Calculated properties

We ran r2SCAN on ScFe3Si2 (P6/mmm) and found that its shear modulus μ is 105 GPa and its Young's modulus is 256 GPa.

We ran r2SCAN+rVV10 on Zr2CSe MAX phase (P63/mmc) and found that its shear modulus μ is 113 GPa and its Young's modulus is 276 GPa.

We ran r2SCAN on Zr19C18O (R-3) and found that its shear modulus μ is 176 GPa and its Young's modulus is 421 GPa.

We ran r2SCAN+rVV10 on Ta6W5Ir (Immm) and found that its shear modulus μ is 116 GPa and its Young's modulus is 305 GPa.

We ran r2SCAN on tungsten trioxide (P4/nmm) and found that its shear modulus μ is 97 GPa and its Young's modulus is 244 GPa.

We ran r2SCAN on Ca3Ga2Sn3O12 (I41/acd) and found that its shear modulus μ is 64 GPa and its Young's modulus is 165 GPa.

When Ca2CoMoO6 (P21/c) is calculated with r2SCAN+U, the shear modulus μ is 72 GPa and the Young's modulus is 186 GPa.

When Sc4ZrO (C2/c) is calculated with r2SCAN, the shear modulus μ is 48 GPa and the Young's modulus is 120 GPa.